Calculated properties

* (101) surface of α-cristobalite SiO2 with 4.9 Q³ silanols/nm², band of the rock of CH3 bonded to Si (mixed with the antisymmetric Si-C stretch of CH3 bonded to Si; the 3rd highest in wavenumber of 3 such; 2 modes per cell) at the reacting site before the step O-SiMe3* + AlMe2(OiPr) → O-AlMe(OiPr)* + SiMe4 (earlier: SiMe3(NMe2) binds at O-H and loses NMe2 as HNMe2), 1.6 nm² cell: DFT-PBEsol (remark: such values missed their lab check in r2SCAN+rVV10) intensity-weighted average harmonic wavenumber 661 cm-1